Calculated properties

harmonic transition-state theory on optB88-vdW//rev-vdW-DF2 predicts that the reaction MoH2Cp2* → MoH2(Cp)* + (Cp)* on Mo(110) precovered with 11.4 H per nm² (A = 1.75 nm²) (remark: the same calculation in rev-vdW-DF2 missed its lab check on clean surfaces' barriers; an adsorbed state may be short-lived; may be too fast, as any rise to the separated fragments isn't counted) has a log₁₀ of the forward rate constant kf (s⁻¹) at 200 °C of 12.1, a log₁₀ of the forward rate constant kf (s⁻¹) at 300 °C of 12.2 and a log₁₀ of the forward rate constant kf (s⁻¹) at 400 °C of 12.2.

harmonic transition-state theory on rev-vdW-DF2 gives CH2CHC(a) → CHCHC(a) + H(a) on the Ru(10-11) facet (remark: this method missed its lab check on barriers) a log₁₀ of the forward rate constant kf (s⁻¹) at 200 °C of 10.8, a log₁₀ of the forward rate constant kf (s⁻¹) at 300 °C of 11.2, a log₁₀ of the forward rate constant kf (s⁻¹) at 400 °C of 11.5 and a log₁₀(k_−1/s⁻¹), reverse step, per site with θ = 1 for each reacting adsorbate, T = 300 °C of 6.8.